Simulation summary

Task: estimate the HSE06 result for a Ca–vacancy defect pair (CaHf–VO) in baddeleyite-type HfO2.
Answer: metastable (+/0) level relative to the valence band maximum 0.55 eV and metastable (+/0) level's depth below the conduction band minimum 5.14 eV